Calculated properties

LaPd2B2C (I4/mmm)
functional: PBEsol
density of states within about 0.2 eV of the Fermi level: 0.372 states/eV per atom
Drude plasma energy (mean over directions): 4.788 eV
Drude plasma energy (in the basal plane): 4.971 eV
Drude plasma energy (along c): 4.399 eV
resistivity times mean free path, ρλ (mean over directions): 12.56 10⁻¹⁶ Ω m²
resistivity times mean free path, ρλ (in the basal plane): 11.21 10⁻¹⁶ Ω m²